Calculations on an O atom (bonded to 3 In; 2.75 Å from the defect) at interstitial H (charge -1; as a hydroxyl; nearest metals In at 2.7 Å, In at 2.8 Å, Zn at 2.9 Å, In at 3.2 Å and In at 3.3 Å) in amorphous oxide with a metal composition of In:Ga:Zn = 10:1:1 with DFT-r2SCAN (remark: not checked against measurements; a learned potential made the glass; it may ionize in a larger cell; metals trap two of the electrons, and in HSE06 such forms are almost never as stable as charge +1; without the cell's charged background, about 0.2 eV higher per unit of positive charge; with the core hole its sign may differ) yield an initial-state O 1s binding-energy shift (relative to its element's mean in the defect-free film) of -0.36 eV and an initial-state O 1s binding-energy shift (relative to the same atom without the defect) of 0.04 eV. Calculations on an O atom (bonded to 3 In and 1 Ga; to 2 In and 1 Ga without the defect; 2.64 Å from the defect) at interstitial H (charge -1; as H on metal; nearest metals In at 1.9 Å, In at 2.0 Å, Zn at 2.7 Å, Ga at 2.9 Å and In at 3.4 Å) in amorphous oxide with a metal composition of In:Ga:Zn = 3:1:1 with DFT-r2SCAN (remark: not checked against measurements; a learned potential made the glass; usually not the lowest form at this charge; without the cell's charged background, about 0.2 eV higher per unit of positive charge; with the core hole its sign may differ) yield an initial-state O 1s binding-energy shift (relative to its element's mean in the defect-free film) of -0.06 eV and an initial-state O 1s binding-energy shift (relative to the same atom without the defect) of 0.13 eV.